Calculated properties

formula & case & method & kinetic energy of the P along the normal (at 88.89 fs) [eV] \\
\hline
GaP(110) surface without adsorbates & recoil ejection of P from the surface, P atom 0.01 Å below the topmost atom, with 3 P-Ga bonds to the surface, 8.15 eV recoil along the outward surface normal, 1.25 nm² cell, 0 K, single trajectory & r2SCAN molecular dynamics & 0.86 \\